{"compound": "amorphous TiO2 film surface with an areal OH density of 4.1/nm²", "system": "reaction O-H* + Hf(NMe2)4 → O-Hf(NMe2)3* + HNMe2 (Hf(NMe2)4 = tetrakis(dimethylamido)hafnium) at a full inhibitor layer of aniline (bound by aniline + OH* → C6H6N* + H2O; 2.7 per nm²), 1.46 nm² supercell, gas pressure 10 Pa", "method": "transition-state theory on r2SCAN+rVV10", "remark": "not checked against measurements; a surface atom is drawn up, over an unknown barrier; one patch of a glass that a learned potential made; with estimated vibrations", "log10 of the backward rate constant (s⁻¹) at 250 °C": 5.2, "Arrhenius activation energy of the gaseous product's desorption step, 250 °C [eV]": 1.41, "log10 of the prefactor of desorption of the gaseous product in s⁻¹ at 250 °C": 18.0, "log10 of the desorption rate constant of the gaseous product in s⁻¹ at 250 °C": 4.4}
{"compound": "amorphous Si3N4 with 4.3 NH2 and 4.3 NH per nm²", "system": "reaction N-H* + HfI4 → N-HfI3* + HI, 1.16 nm² cell, gas at 10 Pa", "method": "transition-state theory on HSE06-D3(BJ)//r2SCAN+rVV10", "remark": "r2SCAN+rVV10 missed its lab check on sticking probabilities; its edge-sharing tetrahedra may be unusually reactive; one patch of a glass that a learned potential made; other bonds change too; the adsorbed by-product has given its proton to another atom; the slab has a lower form", "log10 of the backward rate constant (s⁻¹) at 250 °C": 5.0}
{"compound": "clean Mo(110)", "system": "reaction Hf(NMe2)4 → C8H23HfN4* + H* (by C-H scission; Hf(NMe2)4 = tetrakis(dimethylamido)hafnium) at a full inhibitor layer of acetylacetone (enol) (bound by Hacac → C5H7O2* + ½ H2; 3.3 per nm²), 1.54 nm² supercell, gas pressure 10 Pa", "method": "transition-state theory on rev-vdW-DF2//r2SCAN+rVV10", "remark": "not checked against measurements; a product has no bond to the surface, and might desorb; with estimated vibrations", "log10 of the backward rate constant (s⁻¹) at 250 °C": 0.9}
{"compound": "amorphous Si2N2O surface terminated with 1.7 NH2, 3.4 OH and 3.4 NH groups per nm²", "system": "reaction O-H* + HfCl4 → O-HfCl3* + HCl, 1.18 nm² supercell, gas pressure 10 Pa", "method": "transition-state theory on rev-vdW-DF2//r2SCAN+rVV10", "remark": "this method missed its lab check on sticking probabilities; its edge-sharing tetrahedra may be unusually reactive; one patch of a glass that a learned potential made; the adsorbed by-product has given its proton to another atom; the saddle may be that of another motion; the slab has a lower form", "log10 of the backward rate constant (s⁻¹) at 250 °C": 10.9}
{"compound": "clean W(110)", "system": "reaction Hf(NMe2)4 → C8H23HfN4* + H* (by C-H scission; Hf(NMe2)4 = tetrakis(dimethylamido)hafnium) at a full inhibitor layer of 2,2,6,6-tetramethyl-3,5-heptanedione (enol) (bound by Hthd → C11H19O2* + ½ H2; 1.3 per nm²), 1.48 nm² supercell, gas pressure 10 Pa", "method": "transition-state theory on r2SCAN+rVV10", "remark": "not checked against measurements; other bonds change too; with estimated vibrations", "log10 of the backward rate constant (s⁻¹) at 250 °C": 3.2}
{"compound": "bare amorphous Al2O3", "system": "reaction MoOCl4 → MoOCl3* + Cl*, 1.11 nm² cell, gas at 10 Pa", "method": "transition-state theory on optB88-vdW//r2SCAN+rVV10", "remark": "r2SCAN+rVV10 missed its lab check on sticking probabilities; one patch of a glass that a learned potential made", "log10 of the backward rate constant (s⁻¹) at 250 °C": -2.4, "log10 of the reactive uptake coefficient at 250 °C": 0.0}
{"compound": "clean Cu(111)", "system": "reaction HfCp(NMe2)3 → C11H22HfN3* + H* (by C-H scission; HfCp(NMe2)3 = (cyclopentadienyl)tris(dimethylamido)hafnium) at a full inhibitor layer of acetic acid (bound by AcOH → C2H3O2* + ½ H2; 6.7 per nm²), less one molecule per cell,, 1.48 nm² supercell, gas pressure 10 Pa", "method": "transition-state theory on r2SCAN+rVV10", "remark": "not checked against measurements; a product has no bond to the surface, and might desorb; an unconfirmed saddle; with estimated vibrations", "log10 of the backward rate constant (s⁻¹) at 250 °C": 9.9}
{"compound": "clean Pt(111)", "system": "reaction Mo(PhEt)2 → C16H19Mo* + H* (by C-H scission; Mo(PhEt)2 = bis(ethylbenzene)molybdenum), 1.07 nm² supercell, gas pressure 10 Pa", "method": "transition-state theory on rev-vdW-DF2//r2SCAN+rVV10", "remark": "this method missed its lab check on sticking probabilities; crowded by its periodic images; its electronic state is in doubt; with estimated vibrations", "log10 of the backward rate constant (s⁻¹) at 250 °C": 2.5}
{"compound": "non-crystalline RuO2 skin on Ru(0001) carrying 3.8 OH groups per nm² (native oxide of ruthenium, modelled)", "system": "reaction O-H* + Ru(tmm)(CO)3 → O-Ru(CO)3(tmm·H)* (Ru(tmm)(CO)3 = tricarbonyl(trimethylenemethane)ruthenium) at a full inhibitor layer of bis(dimethylamino)dimethylsilane (bound by SiMe2(NMe2)2 + H* → SiC4H12N* + C2H7N; 1.9 per nm²), 1.57 nm² supercell, gas pressure 10 Pa", "method": "transition-state theory on optB88-vdW//r2SCAN+rVV10", "remark": "not checked against measurements; from a constrained structure, not a true saddle; its electronic state is in doubt; one patch of a glass that a learned potential made; other bonds change too; the true top may be higher; with estimated vibrations", "log10 of the backward rate constant (s⁻¹) at 250 °C": 9.9}
{"compound": "clean (100) surface of TiN", "system": "reaction RuO4 → RuO3* + O* at a full inhibitor layer of trichloro(propyl)silane (bound by Si(nPr)Cl3 → SiC3H7Cl2* + Cl*; 1.7 per nm²), 1.78 nm² supercell, gas pressure 10 Pa", "method": "transition-state theory on optB88-vdW//r2SCAN+rVV10", "remark": "not checked against measurements; with estimated vibrations", "log10 of the backward rate constant (s⁻¹) at 250 °C": 9.1}
{"compound": "amorphous SiO2 film surface with an areal OH density of 4.1/nm²", "system": "reaction [C2F3O2]* + Hf(NMe2)4 → NMe2* + [C2F3O2]Hf(NMe2)3 (Hf(NMe2)4 = tetrakis(dimethylamido)hafnium) at a full inhibitor layer of CF3COOH (bound by CF3COOH + OH* → C2O2F3* + H2O; 3.4 per nm²), 1.45 nm² supercell, gas pressure 10 Pa", "method": "transition-state theory on HSE06-D3(BJ)//r2SCAN+rVV10", "remark": "not checked against measurements; a higher saddle may lie on the way; from a constrained structure, not a true saddle; one patch of a glass that a learned potential made; the by-product is still bonded; the slab has a lower form; with estimated vibrations", "log10 of the backward rate constant (s⁻¹) at 250 °C": 8.3}
{"compound": "bare cubic TaN(100), distorted", "system": "reaction Ru(dmpd)2 → C14H21Ru* + H* (by C-H scission, on the surface's metal atoms; Ru(dmpd)2 = bis(2,4-dimethylpentadienyl)ruthenium), 1.54 nm² supercell, gas pressure 10 Pa", "method": "transition-state theory on optB88-vdW//r2SCAN+rVV10", "remark": "r2SCAN+rVV10 missed its lab check on sticking probabilities; its electronic state is in doubt; other bonds change too; the ideal slab's distortion is peculiar to this cell", "log10 of the backward rate constant (s⁻¹) at 250 °C": 4.4, "log10 of the reactive uptake coefficient at 250 °C": 0.0}